DFT results

SevenNet-0 (machine-learned potential) predicts that VNbO₄ (P2₁) (+2% uniaxial strain along [100]) has an E_strain of 0.496 meV/atom and a uniaxial stress (+ tensile, − compressive) of 1.125 GPa.
HSE06@PBE gives ordered Sn₀.₂₅Ge₀.₇₅O₂ (P2) a theoretical band gap Eg of 3.4 eV.
LDA predicts that Sc₃AlIn₂N₆ (C2/m) has a volume per atom of 11 A^3/atom.
PBEsol predicts that K2NiF4-type Sr₂CrO₄ (remark: not the ground state) has a magnetic moment of 0.0 μ_B/atom.
PBE predicts that In₂GaP₃ (I4̄m2) (-3% biaxial strain in the (001) plane) has an E_strain of 14.27 meV/atom and a mean biaxial stress (tension positive) of -3.197 GPa.
PET-OMat-S (machine-learned potential) predicts that CuF (copper monofluoride) (F4̄3m) has a volume per atom of 14 A^3/atom.
Experiment gives W5Ge3 (I4/mcm) a = 6.25, c = 11.72 Å (Cr5B3 type, synthesised at high pressure). PBE gives W₅Ge₃ (I4/mcm) a density of 15.29 g/cm³, an average distance from each atom to its closest neighbor of 2.581 Å, a unit cell dimension a of 9.876 Å, a lattice parameter c of 5.064 Å and an average W-site bond length (first coordination sphere) of 2.797 Å.
rev-vdW-DF2 gives Ga₈Te₂Se₃S₃ (Cm) a harmonic mean of the directional hole effective masses of 0.277 m_e.